TeAsCl (P6₃mc) by rVV10 -> harmonic mean of the directional hole effective masses 0.607 m_0, Hill-averaged shear modulus G_H 18.40 GPa, polycrystalline Young's modulus (Hill) 46.75 GPa, C11 70.33 GPa, C12 24.56 GPa
Pb₃HgS₂Se₂ (R3m) by r2SCAN+SOC -> harmonic mean of the directional hole effective masses 0.469 m_0